Simulation summary

Within PBEsol, Ba2ZrPbO6 (Fm-3m) is found to have a theoretical E_g of 2.23 eV. BaPbTi2O6 (P4/mmm) was studied in PBE, where its theoretical E_g equals 1.90 eV. Ba2SnTiO6 (P4/mmm) (at 6 GPa) was studied in HSE06, where its theoretical E_g equals 3.32 eV. In6P5As (C222) (-0.8% biaxial strain in the (001) plane) was studied in HSE06@PBE, where its theoretical E_g equals 0.88 eV. Within LDA, Al2PAs (P-4m2) (at the lattice parameters of Ga2PAs) is found to have a theoretical E_g of 1.24 eV. MgZnO2 (P3m1) (at 16 GPa) was studied in HSE06@PBE, where its theoretical E_g equals 3.36 eV. When Mg0.5Zn0.5O (alloy) is measured, the band gap is 4.5 eV (film, metastable solid solution). Within HSE06@PBE, novgorodovaite (CaCH2O3Cl) (under biaxial strain of -0.5% in the (001) plane) is found to have a theoretical E_g of 5.22 eV. Pt4SSe4Te3 (Pm) (under +3.6% shear between [010] and [001]) was studied in PBE+D3(BJ), where its theoretical E_g equals 0.00 eV. Within HSE06@PBE, a sheet of GaTe (at the lattice parameters of GaSe) is found to have a theoretical E_g of 1.31 eV. Within GW (G0W0 from PBEsol), ε-FeSi (uniaxial [001] strain of +1.6%) (remark: doubtful: the step to a band edge, which was taken from another method's bands, may not hold here) is found to have a theoretical E_g of 0.16 eV. Measurements on unstrained FeSi (B20, P213) find a band gap of 0.05 eV (at low temperature, approximate). Within PBE, RuNbO4 (Cmmm) is found to have a theoretical E_g of 0.00 eV. HfO2 (Pbca) (under biaxial strain of +2.4% in the (001) plane) was studied in LDA, where its theoretical E_g equals 3.79 eV. Experimentally, unstrained HfO2 (amorphous) has a band gap of 5.7 eV (electron energy loss spectroscopy). Within PBE0@PBE, SnZnO2 (P4mm) is found to have a theoretical E_g of 2.93 eV. In2GaAlN4 (P3m1) (P3m1 atomic arrangement with 40% mixed pairs) was studied in HSE06@PBE, where its theoretical E_g equals 1.70 eV. Within WC, NaNb4O5F (P4/mmm) (under biaxial strain of -1% in the (001) plane) is found to have a theoretical E_g of 0.00 eV. Within PBEsol, Hf2TiRuN4 (Pmmm) is found to have a theoretical E_g of 0.00 eV.